DFT results

| crystal | system | method | remark | NQCC C_Q for ¹⁷O [MHz] | electric field gradient asymmetry parameter |
|---|---|---|---|---|---|
| amorphous InGaZnO4 of low density (5.24 g/cm³) | O atom (bonded to 1 In, 1 Ga and 1 Zn; 3.26 Å from the defect) at an O vacancy holding one H (charge +1; as H on metal; the missing O was bonded to 1 Ga and 2 Zn; nearest metals Ga at 1.9 Å, Zn at 2.1 Å, Zn at 2.2 Å, Zn at 3.0 Å and Ga at 3.0 Å) | r2SCAN | such values missed their lab check; a learned potential made the glass; includes a lasting rearrangement of the glass | 4.18 | 0.33 |